Ca2Ni4Ga3Sn (P-4m2) | DFT (r2SCAN) | colour CIELAB (L*): 82 | colour CIELAB (a*): 0.00 | colour CIELAB (b*): 10 | colour CIELAB (C*): 10
Ta4CuSi (I422) | DFT (r2SCAN) | colour CIELAB (L*): 76 | colour CIELAB (a*): 1 | colour CIELAB (b*): -2 | colour CIELAB (C*): 2
Au2GaBi (R-3m) | DFT (r2SCAN) | colour CIELAB (L*): 89 | colour CIELAB (a*): 2 | colour CIELAB (b*): 2 | colour CIELAB (C*): 3
Zr5Ti (P-62m) | DFT (r2SCAN) | colour CIELAB (L*): 83 | colour CIELAB (a*): -1 | colour CIELAB (b*): 0.00 | colour CIELAB (C*): 1
FeRh2Zn (P4/mmm) | DFT (r2SCAN) | colour CIELAB (L*): 83 | colour CIELAB (a*): 2 | colour CIELAB (b*): 0.00 | colour CIELAB (C*): 2
Sc3Cu (Pnma) | DFT (r2SCAN) | colour CIELAB (L*): 78 | colour CIELAB (a*): 0.00 | colour CIELAB (b*): 4 | colour CIELAB (C*): 4
IrTe5 (C2/m) | r2SCAN+rVV10 | colour CIELAB (L*): 83 | colour CIELAB (a*): -1 | colour CIELAB (b*): 4 | colour CIELAB (C*): 4
La2Ni4PdGe3 (P-4m2) | DFT (r2SCAN) | colour CIELAB (L*): 78 | colour CIELAB (a*): 0.00 | colour CIELAB (b*): 10 | colour CIELAB (C*): 10